{"compound": "Zr3Mo4", "space_group": "I4/mmm", "method": "r2SCAN", "mean interband ε2 from 800 to 2500 nm": 46}